DFT results

compound	space group	method	formation enthalpy [eV per atom]
PbCuI$_{3}$ (lead copper iodide)	C2/m	r2SCAN+rVV10	-0.47